Simulation summary

When a (010)-oriented surface of monoclinic Rb2ZnAsH in P2_1/m (d_slab = 8.4 Å) is calculated with PET-OMat-S (machine-learned potential), the γ_surf is 0.3 J/m^2.
When a (11-20)-oriented surface of rhombohedral HgZn2S3 in R3m (d_slab = 3.9 Å) is calculated with HSEsol, the calculated bandgap is 3.3 eV.